Relaxed structures from a DFT study of these cases, among others:
- the reaction OH(surface) + HBr(g) → Br(surface) + H2O(g) on GaN(10-10), with one OH on each top Ga and one H on each top N, after replacing 1.0 OH per nm² by Br
- the reaction OH(surface) + 1/2 Br2(g) → Br(surface) + 1/2 O2(g) + 1/2 H2(g) on GaN(10-10), with one OH on each top Ga and one H on each top N, after replacing 1.0 OH per nm² by Br
- the reaction OH(surface) + HBr(g) → Br(surface) + H2O(g) on GaN(10-10), with one OH on each top Ga and one H on each top N, after replacing 2.0 OH per nm² by Br
- the reaction OH(surface) + 1/2 Br2(g) → Br(surface) + 1/2 O2(g) + 1/2 H2(g) on GaN(10-10), with one OH on each top Ga and one H on each top N, after replacing 2.0 OH per nm² by Br
- the reaction OH(surface) + HBr(g) → Br(surface) + H2O(g) on GaN(10-10), with one OH on each top Ga and one H on each top N, after replacing 4.1 OH per nm² by Br
- the reaction OH(surface) + 1/2 Br2(g) → Br(surface) + 1/2 O2(g) + 1/2 H2(g) on GaN(10-10), with one OH on each top Ga and one H on each top N, after replacing 4.1 OH per nm² by Br
- the removal of one surface atom as GaBr3(g) on GaN(10-10), with one OH on each top Ga and one H on each top N, after replacing 4.1 OH per nm² by Br
- the reaction OH(surface) + HBr(g) → Br(surface) + H2O(g) on GaN(10-10), with one OH on each top Ga and one H on each top N, after replacing 6.1 OH per nm² by Br

They can include metastable forms and reference structures, such as a clean host or a free molecule. Learned potentials proposed many of the starting structures, and made any amorphous part.

The surface at one coverage (BrGa48H23N48O11), relaxed in r2SCAN+rVV10 with the first 66 atoms held:
131
Lattice="10.8451 0 0 -4.9375 9.0948 0 0 0 33" pbc="T T F"
H 3.904 1.335 2
H 6.695 2.85 2.001
H -1.358 4.366 2.001
H 1.434 5.881 2.001
H 4.227 7.397 2
H -3.826 8.913 2
O 1.875 0.175 2.474
O 4.667 1.692 2.474
O 7.458 3.207 2.474
O -0.595 4.723 2.474
O 2.197 6.238 2.474
O 4.99 7.754 2.474
H 8.355 1.286 3.27
H 0.302 2.801 3.27
H 3.094 4.317 3.27
H 5.886 5.833 3.27
H -2.167 7.349 3.27
H 0.626 8.865 3.27
Ga 1.416 0.73 4.147
Ga 4.208 2.245 4.147
Ga 7 3.761 4.147
Ga -1.053 5.277 4.147
Ga 1.739 6.793 4.147
Ga 4.531 8.308 4.147
N 8.535 0.926 4.213
N 0.482 2.442 4.213
N 3.275 3.957 4.213
N 6.067 5.473 4.213
N -1.986 6.989 4.213
N 0.806 8.505 4.213
Ga 6.812 0.773 5.089
N 3.098 0.956 5.089
Ga -1.241 2.288 5.089
N 5.89 2.471 5.09
Ga 1.551 3.804 5.089
N -2.163 3.987 5.09
Ga 4.343 5.32 5.089
N 0.629 5.503 5.089
Ga -3.71 6.836 5.089
N 3.421 7.019 5.089
Ga -0.918 8.352 5.089
N -4.632 8.535 5.089
Ga 0.002 0.001 6.917
N 7.124 0.199 6.915
Ga 2.794 1.516 6.917
N -0.929 1.715 6.915
Ga 5.586 3.032 6.918
N 1.863 3.231 6.915
Ga -2.467 4.548 6.918
N 4.656 4.747 6.915
Ga 0.325 6.064 6.917
N -3.397 6.262 6.915
Ga 3.117 7.58 6.917
N -0.605 7.778 6.915
Ga 5.424 0.001 7.837
N 1.702 0.199 7.839
Ga 8.216 1.518 7.838
N 4.494 1.715 7.839
Ga 0.163 3.033 7.837
N 7.285 3.231 7.84
Ga 2.955 4.549 7.837
N -0.767 4.746 7.839
Ga 5.747 6.064 7.838
N 2.025 6.262 7.839
Ga -2.306 7.58 7.837
N 4.817 7.778 7.839
Ga 1.398 0.758 9.67
N 8.521 0.957 9.667
Ga 4.189 2.275 9.672
N 0.466 2.471 9.665
Ga 6.981 3.792 9.674
N 3.26 3.989 9.671
Ga -1.072 5.307 9.672
N 6.052 5.507 9.679
Ga 1.72 6.822 9.669
N -2.005 7.018 9.673
Ga 4.515 8.337 9.672
N 0.793 8.537 9.664
Ga 6.82 0.761 10.584
N 3.097 0.957 10.592
Ga -1.233 2.276 10.588
N 5.888 2.476 10.598
Ga 1.556 3.788 10.586
N -2.166 3.992 10.599
Ga 4.35 5.303 10.596
N 0.629 5.503 10.59
Ga -3.698 6.821 10.606
N 3.421 7.017 10.591
Ga -0.907 8.34 10.585
N -4.629 8.533 10.595
Ga 0.004 0.022 12.417
N 7.126 0.199 12.406
Ga 2.784 1.527 12.42
N -0.924 1.714 12.409
Ga 5.58 3.042 12.428
N 1.858 3.223 12.406
Ga -2.467 4.56 12.43
N 4.653 4.744 12.441
Ga 0.315 6.08 12.416
Ga 3.101 7.595 12.412
N -0.596 7.782 12.401
N -3.398 6.26 12.456
N 1.723 0.162 13.302
Ga 8.241 1.474 13.348
N 4.51 1.683 13.297
N 7.31 3.191 13.294
N -0.744 4.716 13.296
N 2.043 6.232 13.293
N 4.826 7.763 13.281
Ga 0.507 9.065 13.35
Ga 0.177 3 13.364
Ga 2.947 4.508 13.367
Ga 5.744 6.059 13.357
Ga -2.264 7.552 13.392
H 1.513 0.517 14.241
H 4.302 2.015 14.244
H -0.94 5.086 14.235
H 1.836 6.587 14.234
H 4.626 8.106 14.227
H 7.146 3.49 14.26
O 8.44 0.794 15.024
O 0.365 2.281 15.022
O 3.007 3.74 15.019
O -1.814 6.919 15.025
O 0.774 8.393 15.021
H -1.047 7.396 15.377
H 9.162 1.229 15.498
H 1.094 2.716 15.488
H 1.498 8.847 15.475
H 3.604 4.195 15.625
Br 5.935 5.463 15.616

The surface at one coverage (Br2Ga48H22N48O10), relaxed in r2SCAN+rVV10 with the first 66 atoms held:
130
Lattice="10.8451 0 0 -4.9375 9.0948 0 0 0 33" pbc="T T F"
H 3.904 1.335 2
H 6.695 2.85 2.001
H -1.358 4.366 2.001
H 1.434 5.881 2.001
H 4.227 7.397 2
H -3.826 8.913 2
O 1.875 0.175 2.474
O 4.667 1.692 2.474
O 7.458 3.207 2.474
O -0.595 4.723 2.474
O 2.197 6.238 2.474
O 4.99 7.754 2.474
H 8.355 1.286 3.27
H 0.302 2.801 3.27
H 3.094 4.317 3.27
H 5.886 5.833 3.27
H -2.167 7.349 3.27
H 0.626 8.865 3.27
Ga 1.416 0.73 4.147
Ga 4.208 2.245 4.147
Ga 7 3.761 4.147
Ga -1.053 5.277 4.147
Ga 1.739 6.793 4.147
Ga 4.531 8.308 4.147
N 8.535 0.926 4.213
N 0.482 2.442 4.213
N 3.275 3.957 4.213
N 6.067 5.473 4.213
N -1.986 6.989 4.213
N 0.806 8.505 4.213
Ga 6.812 0.773 5.089
N 3.098 0.956 5.089
Ga -1.241 2.288 5.089
N 5.89 2.471 5.09
Ga 1.551 3.804 5.089
N -2.163 3.987 5.09
Ga 4.343 5.32 5.089
N 0.629 5.503 5.089
Ga -3.71 6.836 5.089
N 3.421 7.019 5.089
Ga -0.918 8.352 5.089
N -4.632 8.535 5.089
Ga 0.002 0.001 6.917
N 7.124 0.199 6.915
Ga 2.794 1.516 6.917
N -0.929 1.715 6.915
Ga 5.586 3.032 6.918
N 1.863 3.231 6.915
Ga -2.467 4.548 6.918
N 4.656 4.747 6.915
Ga 0.325 6.064 6.917
N -3.397 6.262 6.915
Ga 3.117 7.58 6.917
N -0.605 7.778 6.915
Ga 5.424 0.001 7.837
N 1.702 0.199 7.839
Ga 8.216 1.518 7.838
N 4.494 1.715 7.839
Ga 0.163 3.033 7.837
N 7.285 3.231 7.84
Ga 2.955 4.549 7.837
N -0.767 4.746 7.839
Ga 5.747 6.064 7.838
N 2.025 6.262 7.839
Ga -2.306 7.58 7.837
N 4.817 7.778 7.839
Ga 1.398 0.759 9.671
N 8.522 0.959 9.675
Ga 4.188 2.275 9.671
N 0.463 2.469 9.668
Ga 6.983 3.791 9.675
N 3.263 3.99 9.665
Ga -1.071 5.306 9.671
N 6.053 5.506 9.675
Ga 1.719 6.822 9.67
N -2.006 7.017 9.668
Ga 4.515 8.339 9.674
N 0.794 8.537 9.665
Ga 6.819 0.758 10.589
N 3.098 0.956 10.588
Ga -1.23 2.275 10.601
N 5.889 2.472 10.595
Ga 1.558 3.79 10.581
N -2.162 3.989 10.598
Ga 4.35 5.306 10.589
N 0.629 5.503 10.588
Ga -3.699 6.823 10.601
N 3.42 7.02 10.595
Ga -0.91 8.338 10.581
N -4.631 8.536 10.598
Ga 0.009 0.019 12.426
N 7.124 0.197 12.427
Ga 2.781 1.527 12.417
N -0.927 1.712 12.441
Ga 5.571 3.042 12.419
N 1.867 3.228 12.39
Ga -2.459 4.567 12.426
N 4.655 4.745 12.427
Ga 0.312 6.075 12.417
N -3.396 6.259 12.442
Ga 3.102 7.59 12.419
N -0.602 7.775 12.39
N 1.727 0.161 13.301
Ga 8.224 1.498 13.345
N 4.51 1.682 13.294
N 7.3 3.205 13.279
N -0.742 4.708 13.301
Ga 5.755 6.046 13.345
N 2.042 6.229 13.294
N 4.832 7.752 13.278
Ga 0.199 3.001 13.391
Ga 2.955 4.508 13.353
Ga -2.27 7.548 13.391
Ga 0.486 9.056 13.353
H 1.521 0.541 14.235
H 4.299 2.022 14.238
H 7.141 3.502 14.246
H -0.947 5.088 14.235
H 1.831 6.57 14.238
H 4.673 8.049 14.245
O 0.617 2.323 15.008
O 3.089 3.755 15.005
O -1.852 6.87 15.008
O 0.62 8.302 15.005
H 1.391 2.794 15.359
H -1.079 7.341 15.36
Br 8.418 0.923 15.604
H 3.691 4.228 15.592
Br 5.949 5.471 15.604
H 1.223 8.776 15.592

The surface at one coverage (Br4Ga48H20N48O8), relaxed in r2SCAN+rVV10 with the first 66 atoms held:
128
Lattice="10.8451 0 0 -4.9375 9.0948 0 0 0 33" pbc="T T F"
H 3.904 1.335 2
H 6.695 2.85 2.001
H -1.358 4.366 2.001
H 1.434 5.881 2.001
H 4.227 7.397 2
H -3.826 8.913 2
O 1.875 0.175 2.474
O 4.667 1.692 2.474
O 7.458 3.207 2.474
O -0.595 4.723 2.474
O 2.197 6.238 2.474
O 4.99 7.754 2.474
H 8.355 1.286 3.27
H 0.302 2.801 3.27
H 3.094 4.317 3.27
H 5.886 5.833 3.27
H -2.167 7.349 3.27
H 0.626 8.865 3.27
Ga 1.416 0.73 4.147
Ga 4.208 2.245 4.147
Ga 7 3.761 4.147
Ga -1.053 5.277 4.147
Ga 1.739 6.793 4.147
Ga 4.531 8.308 4.147
N 8.535 0.926 4.213
N 0.482 2.442 4.213
N 3.275 3.957 4.213
N 6.067 5.473 4.213
N -1.986 6.989 4.213
N 0.806 8.505 4.213
Ga 6.812 0.773 5.089
N 3.098 0.956 5.089
Ga -1.241 2.288 5.089
N 5.89 2.471 5.09
Ga 1.551 3.804 5.089
N -2.163 3.987 5.09
Ga 4.343 5.32 5.089
N 0.629 5.503 5.089
Ga -3.71 6.836 5.089
N 3.421 7.019 5.089
Ga -0.918 8.352 5.089
N -4.632 8.535 5.089
Ga 0.002 0.001 6.917
N 7.124 0.199 6.915
Ga 2.794 1.516 6.917
N -0.929 1.715 6.915
Ga 5.586 3.032 6.918
N 1.863 3.231 6.915
Ga -2.467 4.548 6.918
N 4.656 4.747 6.915
Ga 0.325 6.064 6.917
N -3.397 6.262 6.915
Ga 3.117 7.58 6.917
N -0.605 7.778 6.915
Ga 5.424 0.001 7.837
N 1.702 0.199 7.839
Ga 8.216 1.518 7.838
N 4.494 1.715 7.839
Ga 0.163 3.033 7.837
N 7.285 3.231 7.84
Ga 2.955 4.549 7.837
N -0.767 4.746 7.839
Ga 5.747 6.064 7.838
N 2.025 6.262 7.839
Ga -2.306 7.58 7.837
N 4.817 7.778 7.839
Ga 1.399 0.759 9.673
N 8.525 0.958 9.659
Ga 4.188 2.276 9.673
N 0.469 2.473 9.671
Ga 6.98 3.793 9.674
N 3.256 3.988 9.679
Ga -1.071 5.308 9.672
N 6.052 5.506 9.679
Ga 1.722 6.819 9.67
N -2.002 7.021 9.672
Ga 4.513 8.336 9.67
N 0.789 8.532 9.659
Ga 6.817 0.763 10.567
N 3.097 0.961 10.599
Ga -1.236 2.276 10.582
N 5.886 2.479 10.595
Ga 1.557 3.787 10.602
N -2.165 3.991 10.597
Ga 4.353 5.301 10.604
N 0.63 5.5 10.591
Ga -3.697 6.824 10.6
N 3.426 7.012 10.582
Ga -0.905 8.342 10.591
N -4.63 8.534 10.592
Ga 10.836 0.013 12.414
N 7.129 0.198 12.361
Ga 2.8 1.525 12.433
N -0.927 1.711 12.408
Ga 5.58 3.029 12.434
Ga 8.366 4.561 12.426
N 4.655 4.736 12.45
Ga 0.321 6.086 12.414
N -3.391 6.267 12.446
Ga 3.101 7.598 12.402
N -0.599 7.779 12.411
N 1.856 3.221 12.451
N 1.71 0.172 13.283
Ga 8.221 1.462 13.329
N 4.526 1.655 13.301
N 7.313 3.185 13.29
N -0.75 4.724 13.281
N 2.04 6.238 13.28
N 4.824 7.752 13.277
Ga 0.151 3.007 13.358
Ga 2.954 4.537 13.389
Ga 5.756 6.052 13.381
Ga -2.273 7.569 13.375
Ga 0.537 9.036 13.382
H -0.904 5.035 14.246
H 1.837 6.633 14.212
H 4.614 8.093 14.222
H 1.55 0.459 14.253
H 4.352 1.967 14.262
H 7.145 3.491 14.254
O 8.326 0.675 14.964
O 1.071 8.391 14.974
H 1.873 8.873 15.251
H 8.903 1.147 15.576
Br 0.096 2.355 15.61
Br 3.166 3.841 15.583
Br 6.155 5.494 15.586
Br -1.704 7.22 15.581

The surface at one coverage (Br6Ga48H18N48O6), relaxed in r2SCAN+rVV10 with the first 66 atoms held:
126
Lattice="10.8451 0 0 -4.9375 9.0948 0 0 0 33" pbc="T T F"
H 3.904 1.335 2
H 6.695 2.85 2.001
H -1.358 4.366 2.001
H 1.434 5.881 2.001
H 4.227 7.397 2
H -3.826 8.913 2
O 1.875 0.175 2.474
O 4.667 1.692 2.474
O 7.458 3.207 2.474
O -0.595 4.723 2.474
O 2.197 6.238 2.474
O 4.99 7.754 2.474
H 8.355 1.286 3.27
H 0.302 2.801 3.27
H 3.094 4.317 3.27
H 5.886 5.833 3.27
H -2.167 7.349 3.27
H 0.626 8.865 3.27
Ga 1.416 0.73 4.147
Ga 4.208 2.245 4.147
Ga 7 3.761 4.147
Ga -1.053 5.277 4.147
Ga 1.739 6.793 4.147
Ga 4.531 8.308 4.147
N 8.535 0.926 4.213
N 0.482 2.442 4.213
N 3.275 3.957 4.213
N 6.067 5.473 4.213
N -1.986 6.989 4.213
N 0.806 8.505 4.213
Ga 6.812 0.773 5.089
N 3.098 0.956 5.089
Ga -1.241 2.288 5.089
N 5.89 2.471 5.09
Ga 1.551 3.804 5.089
N -2.163 3.987 5.09
Ga 4.343 5.32 5.089
N 0.629 5.503 5.089
Ga -3.71 6.836 5.089
N 3.421 7.019 5.089
Ga -0.918 8.352 5.089
N -4.632 8.535 5.089
Ga 0.002 0.001 6.917
N 7.124 0.199 6.915
Ga 2.794 1.516 6.917
N -0.929 1.715 6.915
Ga 5.586 3.032 6.918
N 1.863 3.231 6.915
Ga -2.467 4.548 6.918
N 4.656 4.747 6.915
Ga 0.325 6.064 6.917
N -3.397 6.262 6.915
Ga 3.117 7.58 6.917
N -0.605 7.778 6.915
Ga 5.424 0.001 7.837
N 1.702 0.199 7.839
Ga 8.216 1.518 7.838
N 4.494 1.715 7.839
Ga 0.163 3.033 7.837
N 7.285 3.231 7.84
Ga 2.955 4.549 7.837
N -0.767 4.746 7.839
Ga 5.747 6.064 7.838
N 2.025 6.262 7.839
Ga -2.306 7.58 7.837
N 4.817 7.778 7.839
Ga 1.399 0.757 9.674
N 8.518 0.961 9.675
Ga 4.188 2.279 9.661
N 0.468 2.471 9.676
Ga 6.983 3.788 9.675
N 3.257 3.993 9.674
Ga -1.073 5.311 9.661
N 6.053 5.502 9.677
Ga 1.722 6.82 9.674
N -2.004 7.025 9.674
Ga 4.511 8.342 9.661
N 0.792 8.534 9.676
Ga 6.818 0.76 10.598
N 3.107 0.963 10.582
Ga -1.233 2.277 10.598
N 5.879 2.468 10.583
Ga 1.557 3.792 10.598
N -2.154 3.995 10.583
Ga 4.351 5.309 10.598
N 0.619 5.5 10.583
Ga -3.704 6.824 10.598
N 3.43 7.026 10.583
Ga -0.91 8.341 10.598
N 6.203 8.531 10.582
Ga 10.826 0.007 12.406
N 7.132 0.2 12.436
Ga 2.8 1.538 12.406
N 9.911 1.709 12.436
Ga 5.565 3.039 12.407
N 1.872 3.232 12.436
Ga -2.461 4.569 12.407
N 4.651 4.74 12.437
Ga 0.304 6.071 12.406
N -3.389 6.263 12.437
Ga 3.123 7.601 12.406
N -0.611 7.772 12.437
N 1.713 0.179 13.184
N 7.298 3.209 13.186
N 2.036 6.241 13.185
N 4.518 1.669 13.318
N -0.742 4.701 13.318
N 4.842 7.732 13.318
Ga 8.213 1.522 13.365
Ga 0.193 2.979 13.402
Ga 2.952 4.554 13.366
Ga 5.777 6.01 13.403
Ga -2.309 7.587 13.366
Ga 0.516 9.042 13.403
H 1.557 0.465 14.157
H 7.142 3.496 14.158
H 1.881 6.528 14.157
H 4.347 1.983 14.279
H -0.912 5.015 14.279
H 4.671 8.048 14.278
Br 0.655 2.135 15.515
Br 6.242 5.16 15.514
Br 0.973 8.191 15.515
Br 8.278 1.395 15.664
Br 3.016 4.441 15.666
Br -2.254 7.477 15.668
